According to PBE, Cu3ZnO4 in Cmmm (remark: doubtful) has a ΔHf of -0.64 eV per atom. According to PBE, Al2NP in P3m1 (uniaxial [1-100] strain of -1.2%) (remark: doubtful: the k-mesh, or the interpolation on it, may be too coarse; without LO-TO splitting) has a highest phonon wavenumber at q = 0 (without LO–TO splitting) of 629 1/cm. According to PBE, ordered Ga0.5Al0.5P in P3m1 (+2.4% biaxial (11-20) strain at constant perpendicular cell length) has a harmonic average of the effective mass of holes over crystal directions of 0.279 m0, a strain energy of 13.69 meV/atom and an average in-plane normal stress (+ tensile, − compressive) of 4.263 GPa. According to r²SCAN, Hf3NbSe8 in Pm-3m (at 4.5 GPa) (remark: doubtful: the average over energy may be far from the value at the Fermi level itself, and can even change the other way) has a density of states within about 0.4 eV of the Fermi energy of 0.526 states/eV per atom. At the LAK level, CrNbVN3 in P-62m shows a density of states within about 0.4 eV of the Fermi energy of 0.213 states/eV per atom, a near-EF spin polarization of 20.01 % and a largest single-site spin moment (m_max) of 1.669 μ_B. According to PBE, ordered LiTa0.5Nb0.5O3 in Fm-3m has a frequency of the lowest Γ-point optical mode (negative values denote imaginary frequencies) of -233.3 1/cm. At the PBE level, D022 TiAl3 in I4/mmm (uniaxial strain ∥ [110]: -2.4%, transverse dimensions constant) shows a frequency of the lowest Γ-point optical mode (negative values denote imaginary frequencies) of 200.3 1/cm. According to TPSS, ThInTe in P4/nmm (remark: doubtful: it includes the strain energy of another functional's geometry) has a ΔHf of -0.83 eV per atom.